First-principles data

two-atom system of uncharged Fe and Tl in free space, most stable electronic state found within the spin-unrestricted approach
functional: scalar-relativistic r2SCAN
⟨S²⟩(R = 0.35 Å): 0.75
⟨S²⟩(R = 0.4 Å): 0.76
⟨S²⟩(R = 0.45 Å): 0.76
⟨S²⟩(R = 0.5 Å): 0.75
⟨S²⟩(R = 0.6 Å): 0.76
⟨S²⟩(R = 0.7 Å): 0.77